formula	space group	theory	mean bond length at the Te site for 3-fold coordination [angstrom]
TiTe₃	P2₁/m, #11	r2SCAN+D3(BJ)	2.845